First-principles data

With rev-vdW-DF2, we obtain for Ni2Se3 [R-3m] a ΔHf of -0.27 eV per atom.
Calculations on YbNiIn5 [P4/mmm] with DFT-PBEsol yield a ΔHf of -0.34 eV per atom.